Relaxed structures from a DFT study of the reaction O-Ti(NMe2)3* + H2O → O-Ti(NMe2)2(OH)* + HNMe2 (co-reactant's ligand exchange; following O-H* + Ti(NMe2)4 → O-Ti(NMe2)3* + HNMe2; the grafted Ti is bonded to two O and one OH of the surface) on hydroxylated monoclinic ZrO2(001), with 7.5 bridging OH per nm²

They can include metastable forms, forms that only their symmetry keeps from distorting, and reference structures, such as a clean host or a free molecule. Many lattices were held, and may come from another functional. Learned potentials proposed many of the starting structures, and made any amorphous part.

A slab (6 C, 35 H, 3 N, 73 O, 1 Ti and 32 Zr atoms), relaxed in r2SCAN+rVV10 with the first 36 atoms held:
150
Lattice="10.2553 0 0 0 10.4642 0 0 0 30" pbc="T T F"
H 3.344 1.965 6.001
H 8.471 1.965 6.001
H 3.344 7.197 6
H 8.47 7.197 6.002
O 3.894 1.322 6.456
O 9.021 1.323 6.457
O 3.894 6.554 6.456
O 9.021 6.554 6.456
H 0.603 0.282 6.557
H 5.73 0.278 6.562
H 0.602 5.511 6.561
H 5.73 5.51 6.561
O 4.349 3.903 6.783
O 9.478 3.904 6.783
O 4.349 9.136 6.783
O 9.477 9.136 6.783
O 1.222 0.825 7.076
O 6.349 0.824 7.078
O 1.222 6.057 7.077
O 6.349 6.056 7.077
Zr 3.026 5.014 7.702
Zr 8.153 5.014 7.702
Zr 3.026 10.246 7.702
Zr 8.154 10.246 7.702
Zr 5.121 2.435 7.93
Zr 10.249 2.435 7.93
Zr 5.122 7.667 7.93
Zr 10.249 7.667 7.93
O 1.74 3.493 8.247
O 6.868 3.492 8.246
O 1.74 8.725 8.247
O 6.868 8.724 8.246
O 3.649 1.244 9.036
O 8.777 1.244 9.037
O 3.649 6.476 9.036
O 8.777 6.476 9.036
O 4.076 3.927 9.335
O 9.198 3.927 9.339
O 4.07 9.157 9.334
O 9.2 9.155 9.333
O 0.86 1.644 9.848
O 5.982 1.651 9.853
O 0.855 6.878 9.85
O 5.983 6.881 9.86
Zr 2.503 2.8 10.236
Zr 7.624 2.807 10.244
Zr 2.502 8.025 10.237
Zr 7.633 8.029 10.241
Zr 4.762 0.219 10.669
Zr 9.89 0.219 10.671
Zr 4.775 5.446 10.688
Zr 9.887 5.452 10.677
O 1.331 4.306 10.972
O 6.463 4.302 10.997
O 1.318 9.509 10.991
O 6.453 9.523 10.977
O 3.188 1.331 11.624
O 8.315 1.337 11.627
O 3.192 6.566 11.642
O 8.315 6.563 11.641
O 3.67 3.867 11.906
O 8.799 3.881 11.925
O 3.662 9.105 11.914
O 8.794 9.093 11.913
O 0.388 0.896 12.564
O 5.523 0.898 12.57
O 0.399 6.141 12.584
O 5.513 6.124 12.618
Zr 2.098 4.991 12.859
Zr 7.257 5.002 12.917
Zr 2.092 10.224 12.869
Zr 7.227 10.214 12.864
Zr 4.362 2.415 13.296
Zr 9.467 2.42 13.304
Zr 9.462 7.638 13.327
Zr 4.344 7.665 13.309
O 0.934 3.482 13.602
O 6.054 3.506 13.646
O 0.891 8.762 13.704
O 6.018 8.752 13.658
O 2.788 1.286 14.21
O 7.886 1.288 14.213
O 2.743 6.534 14.257
O 7.914 6.537 14.255
O 3.247 3.987 14.472
O 8.387 3.992 14.54
O 3.213 9.224 14.496
O 8.343 9.212 14.478
O 10.212 1.725 15.273
O 5.064 1.788 15.338
O 10.196 7.041 15.379
O 5.004 7.06 15.365
Zr 1.688 2.8 15.553
Zr 6.872 2.787 15.577
Zr 1.71 8.014 15.591
Zr 6.85 7.983 15.603
Zr 8.936 0.204 15.829
Zr 3.835 5.434 15.804
Zr 3.788 0.25 15.851
Zr 9.036 5.444 16.059
O 0.602 4.366 16.255
O 5.679 4.499 16.292
O 0.549 9.689 16.4
O 5.62 9.668 16.388
H 6.311 5.188 16.64
O 2.388 1.295 16.793
O 7.586 1.279 16.768
O 7.437 6.481 16.784
H 6.262 10.28 16.803
H 1.169 10.361 16.768
O 2.376 6.413 16.878
O 8.083 9.098 17.029
O 8.06 3.8 17.096
O 3.054 3.913 17.068
O 3.001 9.06 17.06
H 3.731 8.476 17.302
H 8.591 3.108 17.506
H 8.622 8.477 17.528
H 3.633 3.375 17.76
Ti 1.495 4.95 18.034
H 0.186 7.88 17.972
H 5.67 1.363 18.341
N 9.882 5.841 18.286
H 1.506 2.445 18.417
C 9.965 7.234 18.715
H 4.031 0.774 18.773
O 1.149 3.277 18.767
H 6.225 3.735 18.776
H 2.787 7.559 18.932
H 8.955 7.617 18.938
N 4.35 2.831 19.041
C 4.842 1.454 19.052
H 9.165 4.08 19.256
H 4.96 4.8 19.411
C 9.139 5.16 19.364
H 8.092 5.495 19.361
C 5.376 3.791 19.46
H 0.282 7.333 19.647
H 3.553 2.907 19.671
N 2.325 5.639 19.657
C 2.928 6.949 19.822
H 5.225 1.152 20.037
H 4.009 6.87 20.032
H 9.582 5.408 20.341
H 5.732 3.598 20.482
H 2.485 7.485 20.676
H 1.86 3.967 20.843
C 2.337 4.944 20.932
H 3.367 4.815 21.307
H 1.8 5.522 21.701

A slab (6 C, 35 H, 3 N, 73 O, 1 Ti and 32 Zr atoms), relaxed in r2SCAN+rVV10 with the first 36 atoms held:
150
Lattice="10.2553 0 0 0 10.4642 0 0 0 30" pbc="T T F"
H 3.344 1.965 6.001
H 8.471 1.965 6.001
H 3.344 7.197 6
H 8.47 7.197 6.002
O 3.894 1.322 6.456
O 9.021 1.323 6.457
O 3.894 6.554 6.456
O 9.021 6.554 6.456
H 0.603 0.282 6.557
H 5.73 0.278 6.562
H 0.602 5.511 6.561
H 5.73 5.51 6.561
O 4.349 3.903 6.783
O 9.478 3.904 6.783
O 4.349 9.136 6.783
O 9.477 9.136 6.783
O 1.222 0.825 7.076
O 6.349 0.824 7.078
O 1.222 6.057 7.077
O 6.349 6.056 7.077
Zr 3.026 5.014 7.702
Zr 8.153 5.014 7.702
Zr 3.026 10.246 7.702
Zr 8.154 10.246 7.702
Zr 5.121 2.435 7.93
Zr 10.249 2.435 7.93
Zr 5.122 7.667 7.93
Zr 10.249 7.667 7.93
O 1.74 3.493 8.247
O 6.868 3.492 8.246
O 1.74 8.725 8.247
O 6.868 8.724 8.246
O 3.649 1.244 9.036
O 8.777 1.244 9.037
O 3.649 6.476 9.036
O 8.777 6.476 9.036
O 4.074 3.925 9.337
O 9.197 3.926 9.341
O 4.07 9.156 9.336
O 9.202 9.156 9.336
O 0.862 1.642 9.847
O 5.984 1.65 9.847
O 0.857 6.875 9.849
O 5.986 6.88 9.854
Zr 2.502 2.801 10.238
Zr 7.624 2.803 10.243
Zr 2.499 8.029 10.239
Zr 7.632 8.031 10.24
Zr 4.763 0.221 10.667
Zr 9.898 0.218 10.677
Zr 4.774 5.449 10.684
Zr 9.886 5.453 10.675
O 1.321 4.294 10.981
O 6.46 4.296 10.995
O 1.322 9.512 10.998
O 6.458 9.53 10.97
O 3.19 1.334 11.626
O 8.319 1.336 11.634
O 3.193 6.57 11.637
O 8.318 6.567 11.636
O 3.663 3.875 11.914
O 8.793 3.88 11.932
O 3.667 9.113 11.921
O 8.798 9.098 11.918
O 0.397 0.902 12.572
O 5.531 0.909 12.558
O 0.401 6.146 12.577
O 5.524 6.132 12.592
Zr 2.092 4.985 12.865
Zr 7.256 5.006 12.906
Zr 2.107 10.225 12.89
Zr 7.223 10.211 12.865
Zr 4.352 2.407 13.298
Zr 9.457 2.408 13.307
Zr 9.481 7.649 13.32
Zr 4.342 7.661 13.3
O 0.897 3.504 13.636
O 6.045 8.719 13.622
O 6.038 3.544 13.663
O 0.913 8.754 13.697
O 2.785 1.285 14.217
O 7.864 1.294 14.23
O 2.748 6.534 14.235
O 7.94 6.524 14.246
O 3.215 3.975 14.491
O 3.237 9.225 14.532
O 8.354 9.224 14.491
O 8.393 3.985 14.563
O 10.162 1.719 15.282
O 5.061 1.791 15.274
O 5.041 6.991 15.317
O 10.202 7.034 15.372
Zr 1.654 2.761 15.562
Zr 6.848 2.803 15.562
Zr 1.724 8.022 15.605
Zr 6.862 7.95 15.571
Zr 3.811 5.438 15.797
Zr 8.878 0.215 15.864
Zr 3.817 0.267 15.92
Zr 9.046 5.447 16.035
O 5.636 9.574 16.291
O 0.585 4.318 16.376
O 5.625 4.463 16.375
O 0.499 9.685 16.374
H 6.275 5.175 16.623
H 6.273 10.184 16.712
H 1.127 10.366 16.717
O 7.413 1.23 16.785
O 2.329 1.268 16.756
O 2.372 6.41 16.819
O 7.459 6.462 16.78
O 8.07 9.079 17.049
O 8.05 3.811 17.054
O 3.031 3.877 17.106
O 2.96 9.073 17.109
H 3.58 8.426 17.464
H 8.676 8.45 17.452
H 3.569 3.209 17.553
H 5.885 1.22 17.785
O 4.904 1.228 17.931
H 7.627 3.986 17.899
H 9.587 2.66 18.027
H 0.336 7.871 17.958
Ti 1.422 4.885 18.104
H 0.441 1.323 18.446
N 9.883 5.894 18.373
H 4.322 6.126 18.425
C 10.084 7.299 18.735
H 4.732 0.775 18.764
C 0.021 2.284 18.785
H 9.115 7.776 18.955
N 1.086 3.232 19.061
H 7.953 5.765 19.23
H 8.927 4.267 19.355
C 8.964 5.354 19.382
C 3.871 6.249 19.415
H 2.429 1.672 19.457
N 2.571 5.639 19.497
H 3.838 7.333 19.63
H 9.697 2.07 19.7
H 0.429 7.402 19.65
C 2.065 2.602 19.925
H 2.914 3.262 20.104
H 4.573 5.802 20.14
H 9.282 5.637 20.396
H 1.621 2.326 20.896
C 2.099 5.66 20.866
H 1.132 5.158 20.952
H 1.984 6.692 21.24
H 2.803 5.153 21.548

A slab (6 C, 35 H, 3 N, 73 O, 1 Ti and 32 Zr atoms), relaxed in r2SCAN+rVV10 with the first 36 atoms held:
150
Lattice="10.2553 0 0 0 10.4642 0 0 0 30" pbc="T T F"
H 3.344 1.965 6.001
H 8.471 1.965 6.001
H 3.344 7.197 6
H 8.47 7.197 6.002
O 3.894 1.322 6.456
O 9.021 1.323 6.457
O 3.894 6.554 6.456
O 9.021 6.554 6.456
H 0.603 0.282 6.557
H 5.73 0.278 6.562
H 0.602 5.511 6.561
H 5.73 5.51 6.561
O 4.349 3.903 6.783
O 9.478 3.904 6.783
O 4.349 9.136 6.783
O 9.477 9.136 6.783
O 1.222 0.825 7.076
O 6.349 0.824 7.078
O 1.222 6.057 7.077
O 6.349 6.056 7.077
Zr 3.026 5.014 7.702
Zr 8.153 5.014 7.702
Zr 3.026 10.246 7.702
Zr 8.154 10.246 7.702
Zr 5.121 2.435 7.93
Zr 10.249 2.435 7.93
Zr 5.122 7.667 7.93
Zr 10.249 7.667 7.93
O 1.74 3.493 8.247
O 6.868 3.492 8.246
O 1.74 8.725 8.247
O 6.868 8.724 8.246
O 3.649 1.244 9.036
O 8.777 1.244 9.037
O 3.649 6.476 9.036
O 8.777 6.476 9.036
O 4.074 3.926 9.339
O 9.196 3.926 9.344
O 4.071 9.156 9.335
O 9.198 9.155 9.336
O 0.862 1.642 9.844
O 5.988 1.644 9.844
O 0.858 6.874 9.849
O 5.988 6.874 9.851
Zr 2.502 2.799 10.238
Zr 7.622 2.805 10.247
Zr 2.501 8.026 10.236
Zr 7.631 8.029 10.241
Zr 4.762 0.222 10.668
Zr 9.891 0.221 10.672
Zr 4.775 5.449 10.686
Zr 9.887 5.454 10.677
O 1.321 4.293 10.984
O 6.456 4.289 11.008
O 1.316 9.51 10.989
O 6.446 9.516 10.988
O 3.192 1.335 11.621
O 8.317 1.337 11.632
O 3.195 6.567 11.635
O 8.316 6.565 11.638
O 3.666 3.875 11.92
O 8.794 3.884 11.939
O 3.663 9.11 11.914
O 8.79 9.099 11.92
O 0.396 0.909 12.559
O 5.536 0.923 12.556
O 0.4 6.146 12.579
O 5.532 6.145 12.594
Zr 2.093 4.985 12.867
Zr 7.257 5.008 12.921
Zr 2.09 10.219 12.873
Zr 7.225 10.218 12.868
Zr 4.356 2.413 13.303
Zr 9.472 2.418 13.311
Zr 9.464 7.641 13.326
Zr 4.346 7.661 13.3
O 0.913 3.504 13.64
O 6.036 3.549 13.685
O 0.888 8.761 13.697
O 6.009 8.773 13.676
O 2.788 1.276 14.2
O 7.882 1.301 14.225
O 2.754 6.53 14.231
O 7.912 6.539 14.253
O 3.225 3.974 14.504
O 3.214 9.208 14.498
O 8.342 9.224 14.492
O 8.398 3.988 14.572
O 10.207 1.704 15.273
O 5.074 1.771 15.3
O 5.027 7.02 15.337
O 10.193 7.025 15.366
Zr 1.679 2.763 15.578
Zr 6.867 2.775 15.57
Zr 1.717 8.001 15.596
Zr 6.847 7.988 15.607
Zr 3.81 5.446 15.811
Zr 3.815 0.219 15.85
Zr 8.913 0.209 15.858
Zr 9.043 5.448 16.057
O 0.588 4.309 16.366
O 5.634 4.491 16.405
O 0.524 9.673 16.387
O 5.629 9.656 16.418
H 6.295 5.206 16.627
O 7.492 1.239 16.773
O 2.452 1.293 16.767
O 2.359 6.407 16.813
O 7.445 6.479 16.781
H 1.151 10.304 16.799
H 6.271 10.294 16.802
O 8.093 9.083 17.049
O 8.05 3.812 17.058
O 3.035 3.889 17.123
O 2.96 9.058 17.063
H 3.553 8.454 17.521
H 8.676 8.454 17.484
H 3.529 3.205 17.606
H 5.506 3.405 17.908
H 0.308 7.845 17.943
H 9.614 2.621 17.978
H 7.717 3.901 17.955
Ti 1.418 4.859 18.118
H 6.074 2.01 18.26
H 0.463 1.287 18.423
N 9.861 5.866 18.359
H 4.264 6.209 18.423
O 5.355 2.626 18.479
C 0.033 2.25 18.75
C 10.067 7.27 18.725
N 1.09 3.199 19.046
H 9.103 7.747 18.964
H 7.936 5.721 19.236
H 2.459 1.656 19.45
H 8.938 4.241 19.384
C 8.956 5.33 19.386
C 3.848 6.242 19.435
N 2.55 5.624 19.505
H 0.427 7.368 19.631
H 9.691 2.033 19.652
H 3.821 7.302 19.743
C 2.065 2.569 19.922
H 2.904 3.233 20.124
H 4.571 5.734 20.095
H 9.278 5.635 20.391
H 1.602 2.276 20.877
C 2.082 5.609 20.878
H 1.13 5.08 20.96
H 1.943 6.631 21.267
H 2.804 5.109 21.545

A slab (6 C, 35 H, 3 N, 73 O, 1 Ti and 32 Zr atoms), relaxed in r2SCAN+rVV10 with the first 36 atoms held:
150
Lattice="10.2553 0 0 0 10.4642 0 0 0 30" pbc="T T F"
H 3.344 1.965 6.001
H 8.471 1.965 6.001
H 3.344 7.197 6
H 8.47 7.197 6.002
O 3.894 1.322 6.456
O 9.021 1.323 6.457
O 3.894 6.554 6.456
O 9.021 6.554 6.456
H 0.603 0.282 6.557
H 5.73 0.278 6.562
H 0.602 5.511 6.561
H 5.73 5.51 6.561
O 4.349 3.903 6.783
O 9.478 3.904 6.783
O 4.349 9.136 6.783
O 9.477 9.136 6.783
O 1.222 0.825 7.076
O 6.349 0.824 7.078
O 1.222 6.057 7.077
O 6.349 6.056 7.077
Zr 3.026 5.014 7.702
Zr 8.153 5.014 7.702
Zr 3.026 10.246 7.702
Zr 8.154 10.246 7.702
Zr 5.121 2.435 7.93
Zr 10.249 2.435 7.93
Zr 5.122 7.667 7.93
Zr 10.249 7.667 7.93
O 1.74 3.493 8.247
O 6.868 3.492 8.246
O 1.74 8.725 8.247
O 6.868 8.724 8.246
O 3.649 1.244 9.036
O 8.777 1.244 9.037
O 3.649 6.476 9.036
O 8.777 6.476 9.036
O 4.074 3.925 9.336
O 9.197 3.926 9.34
O 4.07 9.156 9.336
O 9.201 9.155 9.335
O 0.862 1.642 9.847
O 5.984 1.65 9.847
O 0.857 6.874 9.848
O 5.986 6.879 9.853
Zr 2.502 2.801 10.238
Zr 7.624 2.803 10.243
Zr 2.498 8.029 10.239
Zr 7.631 8.03 10.239
Zr 4.762 0.221 10.667
Zr 9.897 0.218 10.677
Zr 4.774 5.449 10.684
Zr 9.885 5.454 10.674
O 1.32 4.294 10.981
O 6.459 4.295 10.995
O 1.321 9.512 10.997
O 6.457 9.53 10.971
O 3.19 1.334 11.627
O 8.318 1.335 11.634
O 3.191 6.57 11.636
O 8.317 6.566 11.635
O 3.661 3.875 11.913
O 8.791 3.879 11.931
O 3.666 9.113 11.921
O 8.797 9.098 11.918
O 0.396 0.901 12.573
O 5.531 0.909 12.559
O 0.4 6.146 12.575
O 5.523 6.132 12.59
Zr 2.089 4.984 12.864
Zr 7.255 5.006 12.907
Zr 2.106 10.225 12.89
Zr 7.222 10.21 12.864
Zr 4.35 2.406 13.298
Zr 9.455 2.408 13.308
Zr 9.479 7.648 13.321
Zr 4.339 7.659 13.299
O 0.895 3.503 13.635
O 6.041 8.72 13.622
O 6.034 3.546 13.666
O 0.911 8.754 13.697
O 2.784 1.284 14.218
O 7.861 1.294 14.231
O 2.744 6.532 14.235
O 7.938 6.525 14.244
O 3.213 3.973 14.489
O 3.235 9.225 14.533
O 8.352 9.224 14.491
O 8.391 3.985 14.563
O 10.159 1.72 15.284
O 5.058 1.792 15.277
O 5.038 6.988 15.311
O 10.202 7.033 15.369
Zr 1.649 2.764 15.564
Zr 6.847 2.805 15.563
Zr 6.857 7.949 15.569
Zr 1.722 8.024 15.603
Zr 3.813 5.434 15.794
Zr 8.873 0.216 15.865
Zr 3.814 0.27 15.922
Zr 9.045 5.449 16.04
O 5.625 9.565 16.296
O 0.584 4.32 16.376
O 5.626 4.465 16.377
O 0.495 9.687 16.372
H 6.276 5.178 16.624
H 6.262 10.161 16.733
H 1.122 10.366 16.72
O 7.411 1.232 16.788
O 2.328 1.274 16.758
O 2.372 6.406 16.821
O 7.452 6.462 16.778
O 8.06 9.08 17.049
O 8.052 3.809 17.056
O 3.036 3.882 17.107
O 2.947 9.075 17.11
H 3.566 8.434 17.477
H 8.653 8.452 17.471
H 3.57 3.212 17.556
H 5.888 1.223 17.769
O 4.908 1.225 17.931
H 7.628 3.977 17.902
H 0.305 7.887 17.94
H 9.608 2.667 18.059
Ti 1.434 4.908 18.098
N 9.876 5.9 18.353
H 4.216 6.391 18.443
H 0.479 1.342 18.464
C 10.072 7.304 18.722
H 4.753 0.763 18.763
C 0.055 2.3 18.809
H 9.104 7.773 18.964
N 1.116 3.258 19.068
H 7.96 5.76 19.242
H 8.94 4.265 19.345
H 2.495 1.719 19.425
C 8.975 5.352 19.376
C 3.766 6.444 19.439
N 2.532 5.704 19.515
H 0.433 7.405 19.627
H 9.747 2.082 19.732
H 3.624 7.513 19.681
C 2.122 2.637 19.908
H 2.961 3.312 20.079
H 4.512 6.053 20.151
H 9.309 5.633 20.385
H 1.701 2.344 20.884
C 2.08 5.658 20.892
H 1.167 5.066 20.983
H 1.875 6.669 21.284
H 2.841 5.213 21.554

A slab (6 C, 33 H, 3 N, 72 O, 1 Ti and 32 Zr atoms), relaxed in r2SCAN+rVV10 with the first 36 atoms held:
147
Lattice="10.2553 0 0 0 10.4642 0 0 0 30" pbc="T T F"
H 3.344 1.965 6.001
H 8.471 1.965 6.001
H 3.344 7.197 6
H 8.47 7.197 6.002
O 3.894 1.322 6.456
O 9.021 1.323 6.457
O 3.894 6.554 6.456
O 9.021 6.554 6.456
H 0.603 0.282 6.557
H 5.73 0.278 6.562
H 0.602 5.511 6.561
H 5.73 5.51 6.561
O 4.349 3.903 6.783
O 9.478 3.904 6.783
O 4.349 9.136 6.783
O 9.477 9.136 6.783
O 1.222 0.825 7.076
O 6.349 0.824 7.078
O 1.222 6.057 7.077
O 6.349 6.056 7.077
Zr 3.026 5.014 7.702
Zr 8.153 5.014 7.702
Zr 3.026 10.246 7.702
Zr 8.154 10.246 7.702
Zr 5.121 2.435 7.93
Zr 10.249 2.435 7.93
Zr 5.122 7.667 7.93
Zr 10.249 7.667 7.93
O 1.74 3.493 8.247
O 6.868 3.492 8.246
O 1.74 8.725 8.247
O 6.868 8.724 8.246
O 3.649 1.244 9.036
O 8.777 1.244 9.037
O 3.649 6.476 9.036
O 8.777 6.476 9.036
O 4.074 3.926 9.34
O 9.196 3.925 9.344
O 4.07 9.156 9.334
O 9.199 9.155 9.335
O 0.864 1.638 9.841
O 5.986 1.646 9.845
O 0.86 6.869 9.844
O 5.987 6.876 9.855
Zr 2.502 2.797 10.238
Zr 7.621 2.807 10.248
Zr 2.499 8.026 10.235
Zr 7.632 8.03 10.242
Zr 4.761 0.222 10.669
Zr 9.888 0.223 10.671
Zr 4.777 5.448 10.687
Zr 9.887 5.454 10.678
O 1.319 4.287 10.989
O 6.459 4.295 11.007
O 1.309 9.507 10.994
O 6.446 9.516 10.985
O 3.19 1.333 11.622
O 8.316 1.339 11.629
O 3.195 6.568 11.631
O 8.316 6.564 11.641
O 3.666 3.873 11.922
O 8.796 3.885 11.942
O 3.657 9.112 11.911
O 8.79 9.097 11.918
O 0.398 0.922 12.556
O 5.533 0.917 12.558
O 5.524 6.139 12.604
O 0.407 6.153 12.571
Zr 2.095 4.988 12.865
Zr 7.253 5.005 12.93
Zr 2.081 10.22 12.872
Zr 7.228 10.219 12.868
Zr 4.359 2.41 13.305
Zr 9.471 2.426 13.315
Zr 9.454 7.631 13.327
Zr 4.347 7.67 13.296
O 0.907 3.528 13.664
O 6.041 3.53 13.67
O 0.871 8.768 13.707
O 6.003 8.783 13.676
O 2.787 1.276 14.204
O 7.894 1.295 14.219
O 2.758 6.532 14.226
O 7.899 6.544 14.254
O 3.232 3.974 14.506
O 3.203 9.206 14.49
O 8.34 9.213 14.487
O 8.388 3.998 14.575
O 10.233 1.703 15.271
O 5.082 1.761 15.317
O 5.021 7.047 15.344
O 10.2 6.991 15.364
Zr 1.686 2.779 15.586
Zr 6.865 2.791 15.59
Zr 1.709 7.998 15.586
Zr 6.854 7.99 15.61
Zr 3.817 0.215 15.839
Zr 8.929 0.21 15.839
Zr 3.836 5.456 15.795
Zr 9.032 5.439 16.099
O 5.638 4.47 16.333
O 0.568 4.278 16.436
O 0.532 9.674 16.394
O 5.629 9.665 16.429
H 6.273 5.113 16.732
O 2.511 1.337 16.789
O 7.595 1.298 16.783
O 2.357 6.403 16.803
O 7.463 6.504 16.794
H 1.156 10.278 16.842
H 6.264 10.269 16.866
O 8.087 9.108 17.043
O 7.989 3.838 17.122
O 3.048 3.941 17.13
O 2.952 9.059 17.055
H 3.547 8.459 17.516
H 8.648 8.479 17.507
H 3.538 3.241 17.575
H 8.308 3.149 17.709
H 9.926 2.514 17.937
H 0.28 7.901 17.955
Ti 1.455 4.948 18.127
N 9.881 5.907 18.371
H 4.242 6.423 18.398
H 0.715 1.3 18.681
C 10.045 7.316 18.734
C 0.227 2.273 18.845
H 9.063 7.762 18.96
N 1.207 3.303 19.134
H 7.962 5.725 19.246
H 8.951 4.259 19.355
C 8.982 5.344 19.393
C 3.807 6.505 19.4
N 2.555 5.798 19.502
H 2.674 1.865 19.592
H 0.386 7.435 19.649
H 3.696 7.58 19.629
H 9.767 2.143 19.674
C 2.207 2.761 20.034
H 4.554 6.106 20.105
H 2.985 3.495 20.239
H 9.316 5.631 20.4
C 2.095 5.815 20.877
H 1.759 2.45 20.991
H 1.17 5.244 20.985
H 1.908 6.843 21.226
H 2.842 5.38 21.562

A slab (4 C, 28 H, 2 N, 73 O, 1 Ti and 32 Zr atoms), relaxed in r2SCAN+rVV10 with the first 36 atoms held:
140
Lattice="10.2553 0 0 0 10.4642 0 0 0 30" pbc="T T F"
H 3.344 1.965 6.001
H 8.471 1.965 6.001
H 3.344 7.197 6
H 8.47 7.197 6.002
O 3.894 1.322 6.456
O 9.021 1.323 6.457
O 3.894 6.554 6.456
O 9.021 6.554 6.456
H 0.603 0.282 6.557
H 5.73 0.278 6.562
H 0.602 5.511 6.561
H 5.73 5.51 6.561
O 4.349 3.903 6.783
O 9.478 3.904 6.783
O 4.349 9.136 6.783
O 9.477 9.136 6.783
O 1.222 0.825 7.076
O 6.349 0.824 7.078
O 1.222 6.057 7.077
O 6.349 6.056 7.077
Zr 3.026 5.014 7.702
Zr 8.153 5.014 7.702
Zr 3.026 10.246 7.702
Zr 8.154 10.246 7.702
Zr 5.121 2.435 7.93
Zr 10.249 2.435 7.93
Zr 5.122 7.667 7.93
Zr 10.249 7.667 7.93
O 1.74 3.493 8.247
O 6.868 3.492 8.246
O 1.74 8.725 8.247
O 6.868 8.724 8.246
O 3.649 1.244 9.036
O 8.777 1.244 9.037
O 3.649 6.476 9.036
O 8.777 6.476 9.036
O 4.072 3.924 9.347
O 9.196 3.923 9.341
O 4.071 9.156 9.335
O 9.197 9.154 9.335
O 0.865 1.638 9.836
O 5.991 1.638 9.84
O 0.863 6.869 9.837
O 5.99 6.868 9.849
Zr 2.499 2.797 10.242
Zr 7.623 2.803 10.245
Zr 2.5 8.028 10.236
Zr 7.629 8.031 10.241
Zr 4.762 0.223 10.669
Zr 9.889 0.222 10.671
Zr 4.772 5.452 10.689
Zr 9.893 5.454 10.671
O 1.326 4.289 10.989
O 6.446 4.278 11.016
O 1.312 9.507 10.99
O 6.437 9.508 10.996
O 3.196 1.337 11.621
O 8.314 1.338 11.632
O 3.195 6.569 11.635
O 8.321 6.566 11.634
O 3.665 3.881 11.949
O 8.796 3.883 11.935
O 3.661 9.111 11.914
O 8.785 9.111 11.915
O 0.407 0.932 12.542
O 0.421 6.164 12.548
O 5.538 0.932 12.557
O 5.536 6.155 12.589
Zr 2.092 4.988 12.879
Zr 7.248 4.997 12.915
Zr 2.096 10.233 12.867
Zr 7.22 10.216 12.877
Zr 4.372 2.418 13.321
Zr 9.463 2.411 13.308
Zr 9.468 7.638 13.307
Zr 4.34 7.659 13.303
O 0.907 3.518 13.652
O 6.025 3.563 13.714
O 0.864 8.811 13.702
O 5.99 8.784 13.694
O 2.801 1.28 14.206
O 7.891 1.29 14.226
O 2.761 6.521 14.238
O 7.909 6.534 14.243
O 3.203 9.207 14.492
O 8.331 9.204 14.492
O 3.227 3.969 14.569
O 8.379 3.978 14.552
O 5.115 1.749 15.318
O 10.238 1.672 15.263
O 5.017 7.013 15.348
O 10.223 6.988 15.254
Zr 1.662 2.791 15.586
Zr 6.877 2.794 15.628
Zr 1.698 8.023 15.575
Zr 6.84 7.985 15.617
Zr 3.826 0.231 15.842
Zr 8.931 0.187 15.85
Zr 3.817 5.453 15.852
Zr 9.004 5.468 15.993
O 0.528 4.302 16.362
O 5.598 4.426 16.43
O 0.516 9.636 16.449
O 5.648 9.656 16.445
O 7.611 1.285 16.792
O 2.543 1.377 16.786
H 6.243 5.082 16.797
O 2.365 6.468 16.816
O 7.423 6.462 16.759
H 6.275 10.261 16.889
O 2.962 9.1 17.047
H 1.141 10.19 16.95
O 8.056 3.874 17.141
O 8.136 9.042 17.064
O 2.883 3.981 17.267
H 8.75 8.403 17.447
H 3.536 8.497 17.526
H 8.63 3.227 17.564
H 3.382 3.292 17.723
O 9.951 6.254 17.909
H 0.65 2.024 17.982
Ti 1.299 5.097 18.085
H 9.301 6.203 18.62
H 9.435 2.088 18.995
C 0.256 2.335 18.95
H 1.762 7.873 19.035
N 0.504 3.733 19.214
N 2.204 5.896 19.595
H 3.42 7.633 19.628
H 0.748 1.694 19.701
C 2.367 7.321 19.756
H 9.086 3.949 20.477
H 2.778 4.089 20.488
C 10.18 4.086 20.498
H 4.022 5.359 20.524
C 2.939 5.164 20.6
H 0.142 5.125 20.75
H 2.07 7.635 20.769
H 0.313 3.447 21.307
H 2.634 5.456 21.618
